compound  space group  system  method  remark  result
amorphous In-Ga-Zn-O (In:Ga:Zn = 2:3:1)  -  O atom (neighbours Ga at 1.83 Å (which has 4 O), Zn at 1.96 Å (4 O), In at 2.13 Å (6 O); 2.18 Å from the defect) at an O vacancy holding one H (charge +1; as H on metal; the missing O was bonded to 1 In, 2 Ga and 1 Zn; nearest metals Ga at 2.0 Å, Zn at 2.1 Å, In at 2.3 Å, Ga at 2.4 Å and Ga at 3.4 Å)  r²SCAN  not checked against measurements; a learned potential made the glass; includes a lasting rearrangement of the glass; without the cell's charged background, about 0.2 eV higher per unit of positive charge; with the core hole its sign may differ  initial-state oxygen 1s core-electron binding energy minus its mean value in the film without defects -0.22 eV; ΔE$_{B}$(O 1s, initial state) with respect to the same site in the defect-free cell 0.32 eV
ZrSiO$_{4}$  I4$_{1}$/amd  P at the Si position, charge 0, spin 1/2, about Cs symmetry, nucleus: P with 4 O at 1.52 to 1.55 Å, part of the defect, 3.69 Å from the atom with the most spin  r2SCAN on HSE06 geometries  this charge is never the stable one; the isotropic part lacks core polarization  ³¹P isotropic hyperfine interaction a$_{iso}$ 7.50 MHz; axial hyperfine parameter b of phosphorus-31 (with A∥ = a + 2b) 4.43 MHz
(0001)-oriented beta-Si$_{3}$N$_{4}$ with surface concentrations of 6.0 NH$_{2}$/nm2 and 6.0 NH/nm2  -  reaction N-SiH2(NHtBu)* + N → N-SiH(NHtBu)* + NH (hydrogen abstraction by a radical; following N-H* + SiH2(NHtBu)2 → N-SiH2(NHtBu)* + tBuNH2; the grafted Si is bonded to one NH of the surface), simulation cell of area 1.50 nm²  r2SCAN+rVV10  not checked against measurements; no other adsorption site was searched  ΔE$_{ads}$ of the pre-reaction complex (negative when bound) -0.17 eV
a-GaZnO (Ga:Zn = 1:1)  -  O atom (bonded to 2 Ga and 2 Zn at 1.91 to 2.13 Å), undefected host, quenched structure no. 8  LAK on r2SCAN geometries  such values missed their lab check; a learned potential made the glass  oxygen-17 quadrupolar coupling C_Q -3.38 MHz